Q: What does rev-vdW-DF2 give for the reaction Hf(N(CH3)2)3* → Hf(N(CH3)2)2* + N(CH3)2* on Si-terminated HfSi(210) (axes b < c < a) (remark: the saddle has no imaginary mode on a rigid slab)?
A: The Hf-N separation at the saddle point for the dissociating bond is 3.79 angstrom, the total net Bader charge of the adsorbed species in the TS geometry is -0.14 e and the ΔZPE‡ (forward) is -0.05 eV.

Q: What does rev-vdW-DF2 give for the reaction Hf(NH3)Cp2* → HfCp2* + NH3* on Hf/N-terminated HfN(100) (remark: the saddle has no imaginary mode on a rigid slab)?
A: The Hf-N separation at the saddle point for the dissociating bond is 2.72 angstrom, the total net Bader charge of the adsorbed species in the TS geometry is -1.46 e and the ΔZPE‡ (forward) is -0.04 eV.